Crystal & Space group & Case & Theory & Result \\
\hline
demicheleite-(Br) (bismuth sulfide bromide) & - & +2% biaxial strain in the (010) plane, other dimensions held & PBE+D3(BJ) & nearest-neighbor distance averaged over all atoms 2.763 Å; minimum first-shell distance around Bi 2.625 Å; first-shell Bi bond distance (max.) 3.040 Å \\
SrEu & Cmmm & +3% shear strain between [010] and [001] & PBEsol & nearest-neighbor distance averaged over all atoms 3.877 Å; minimum first-shell distance around Sr 3.877 Å; first-shell Sr bond distance (max.) 3.884 Å \\
MnTe (manganese(II) telluride) & P63/mmc & +2.25% shear strain between [11-20] and [0001] & PBEsol & nearest-neighbor distance averaged over all atoms 2.757 Å; minimum first-shell distance around Mn 2.757 Å; first-shell Mn bond distance (max.) 3.120 Å \\
LuScTa2O8 & P2 & -2.25% biaxial strain in the (001) plane, other dimensions held & PBEsol & nearest-neighbor distance averaged over all atoms 1.944 Å; minimum first-shell distance around Sc 2.065 Å; first-shell Sc bond distance (max.) 2.141 Å \\
WMoN & Imma & +1.5% shear strain between [100] and [001] & PBEsol & nearest-neighbor distance averaged over all atoms 2.102 Å; minimum first-shell distance around W 2.099 Å; first-shell W bond distance (max.) 2.109 Å \\
SnSi7 & Cm & on the lattice of Si7Ge & r2SCAN & nearest-neighbor distance averaged over all atoms 2.334 Å; average Sn-site bond length (4 nearest neighbors) 2.481 Å \\
NiGeS2 & P-3m1 & on the lattice of NiPtS2 & PBEsol & nearest-neighbor distance averaged over all atoms 2.395 Å; average Ge-site bond length (8 nearest neighbors) 2.570 Å \\
FeSi-type cobalt monosilicide & - & +3.6% biaxial strain in the (001) plane, other dimensions held & PBEsol & nearest-neighbor distance averaged over all atoms 2.319 Å; minimum first-shell distance around Co 2.319 Å; first-shell Co bond distance (max.) 2.774 Å \\
Na2CoGaO4 & C2/m & +2.4% uniaxial strain along [010], other dimensions held & PBEsol & nearest-neighbor distance averaged over all atoms 2.051 Å; minimum first-shell distance around Ga 1.996 Å; first-shell Ga bond distance (max.) 2.029 Å \\
Nd2CuO4 & I4/mmm & on the lattice of Gd2CuO4 & LDA & nearest-neighbor distance averaged over all atoms 2.115 Å; average Nd-site bond length (4 nearest neighbors) 2.269 Å \\
TiVFe2 & P4/mmm & +2% biaxial strain in the (001) plane, other dimensions held & PBEsol & nearest-neighbor distance averaged over all atoms 2.506 Å; minimum first-shell distance around Fe 2.489 Å; first-shell Fe bond distance (max.) 3.015 Å \\
InAl2P3 & Pmm2 & +3% uniaxial strain along [010], other dimensions held & r2SCAN & nearest-neighbor distance averaged over all atoms 2.422 Å; minimum first-shell distance around P 2.380 Å; first-shell P bond distance (max.) 2.575 Å \\
Rb2GeS3 & C2/m & +1% biaxial strain in the (100) plane, other dimensions held & PBE & nearest-neighbor distance averaged over all atoms 2.612 Å; minimum first-shell distance around S 2.188 Å; first-shell S bond distance (max.) 2.323 Å \\
TiTaGe2 & Pmm2 & on the lattice of TiTaSi2 & PBEsol & nearest-neighbor distance averaged over all atoms 2.579 Å; average Ge-site bond length (12 nearest neighbors) 2.788 Å \\
HfZrTi2N4 & Cmmm & +4.5% biaxial strain in the (001) plane, other dimensions held & r2SCAN & nearest-neighbor distance averaged over all atoms 2.254 Å; minimum first-shell distance around Zr 2.298 Å; first-shell Zr bond distance (max.) 2.336 Å \\
HgZnSSe & P3m1 & -4.5% biaxial strain in the (0001) plane, other dimensions held & PBE & nearest-neighbor distance averaged over all atoms 2.412 Å; minimum first-shell distance around Zn 2.292 Å; first-shell Zn bond distance (max.) 2.429 Å \\
ReSeTe & - & sheet & PBE & nearest-neighbor distance averaged over all atoms 2.587 Å; height difference Δz between the highest and lowest atoms 3.197 Å; unit-cell parameter a 3.574 Å; average Re-site bond length (6 nearest neighbors) 2.612 Å \\
LaFeAl2O6 & R32 & on the lattice of LaLuAl2O6 & PBE & nearest-neighbor distance averaged over all atoms 1.987 Å; average Fe-site bond length (3 nearest neighbors) 2.039 Å \\
Au5Pd3Sn8 & P-3m1 & on the lattice of Au5Cu3Sn8 & PBEsol & nearest-neighbor distance averaged over all atoms 2.698 Å; average Pd-site bond length (8 nearest neighbors) 2.717 Å \\
CoF2 (cobalt fluoride) & P42/mnm & +1.6% biaxial strain in the (001) plane, other dimensions held & PBEsol & nearest-neighbor distance averaged over all atoms 2.011 Å; minimum first-shell distance around Co 2.011 Å; first-shell Co bond distance (max.) 2.060 Å \\
ZrSiO4 & Fmmm & on the lattice of GeSiO4 & PBE & nearest-neighbor distance averaged over all atoms 1.656 Å; average Zr-site bond length (4 nearest neighbors) 1.867 Å \\
GeSi5N8 & I-4 & -3% uniaxial strain along [110], other dimensions held & PBEsol & nearest-neighbor distance averaged over all atoms 1.731 Å; minimum first-shell distance around Ge 1.812 Å; first-shell Ge bond distance (max.) 1.822 Å \\
MgHgS2 & R3m & -2.4% uniaxial strain along [11-20], other dimensions held & LDA & nearest-neighbor distance averaged over all atoms 2.430 Å; minimum first-shell distance around S 2.408 Å; first-shell S bond distance (max.) 2.502 Å \\
W3S5Se & - & sheet, +2.25% uniaxial strain along a shortest lattice vector, other dimensions held & r2SCAN & nearest-neighbor distance averaged over all atoms 2.420 Å; height difference Δz between the highest and lowest atoms 3.272 Å; minimum first-shell distance around S 2.400 Å; first-shell S bond distance (max.) 2.429 Å \\